Computed values

Crystal; Symmetry; Theory; K_0 [GPa]
CuMn₂(AsO₄)₂; P1̄; r2SCAN+U; 70